Computed values

| Compound | Space group | System | Method | Remark | Electron work function [eV] |
|---|---|---|---|---|---|
| Nb2PdS4Se2 | C2/m | isolated sheet, 1 layer | rVV10 | - | 5.48 |
| LaPd4Ge2 | P42/mnm | (001) surface, 9.8 Å film | HSE06 hybrid DFT | - | 3.89 |
| Nb2MoGa2 | P4/mbm | (100) surface, 13.5 Å film | HISS | - | 4.34 |
| Mo4W5 | - | (100)-cut slab, about 9 Å thick | HSE06 hybrid DFT | - | 3.93 |
| Sn2GaSb(110) slab | I-42d | 9.0 Å film | MS-B86bl | - | 4.12 |
| IrSbAs | - | (001)-cut slab, about 9 Å thick (on the ordered crystal's own axes), with Bi for the outermost As | mBEEF | - | 4.65 |
| NiCrP(010) slab | Pnma | 3.5 Å film | r2SCAN meta-GGA | not the ground state; doubtful | 4.44 |
| IrBa2O4(001) slab | I4/mmm | 6.6 Å film | DFT-LDA | - | 2.43 |
| GaZr2C(11-20) slab | R3m | 9.9 Å film | r2SCAN+SOC | - | 2.74 |
| UAsS(100) slab | P4/nmm | 3.8 Å film | HISS | doubtful: this k-mesh is coarse for a metal | 5.65 |
| Ir5TiSc4(110) slab | P4/mmm | 6.5 Å film | DFT-LDA | - | 4.12 |
| Y4SiAs2Se(100) slab | I-4m2 | 5.7 Å film | DFT (PBEsol) | - | 3.79 |
| UPt | R-3m | (11-20) surface, 4.3 Å film | DFT (PBEsol) | - | 4.02 |
| V2RuBaO8(10-10) slab | P-3m1 | 9.5 Å film | r2SCAN meta-GGA | - | 4.64 |
| NbHf2Ge(110) slab | P4/mmm | 7.4 Å film | r2SCAN meta-GGA | - | 4.34 |
| Pd3PtMg2(100) slab | Cmmm | 6.0 Å film | HSE06 hybrid DFT | - | 4.40 |